Calculated properties

compound; symmetry; theory; DOS within ~0.4 eV of EF [states/eV per atom]
PdCoSi4; R-3m, #166; r2SCAN; 0.189